DFT results

According to HSE06, Mg on In's site next to Zn on In's site in bixbyite In2O3 in Ia-3 (charge -1, spin 1/2, on the In site with 6 O at a mean 2.18 Å and the In site with 6 O at a mean 2.19 Å, about C1 symmetry, nucleus: In with 6 O at 2.14 to 2.26 Å, 2.26 Å from the atom with the most spin) (remark: this charge is never the stable one; the isotropic part lacks core polarization) has a smallest-magnitude principal value of the ¹¹⁵In hyperfine tensor of -54.9 MHz, an indium-115 hyperfine tensor eigenvalue with the second-largest absolute value of -56.7 MHz and a largest-magnitude principal component of the indium-115 hyperfine interaction of -63.3 MHz.

According to HSE06, a carbon dopant on a phosphorus site adjacent to a carbon dopant on a phosphorus site in ZB InP (charge +1, spin 1/2, about Cs symmetry, nucleus: In with 3 P at 2.56 to 2.63 Å and 1 In at 3.08 Å, 4.02 Å from the atom with the most spin) (remark: this charge is never the stable one; the isotropic part lacks core polarization) has a smallest-magnitude principal value of the ¹¹⁵In hyperfine tensor of 432 MHz, an indium-115 hyperfine tensor eigenvalue with the second-largest absolute value of 436 MHz and a largest-magnitude principal component of the indium-115 hyperfine interaction of 512 MHz.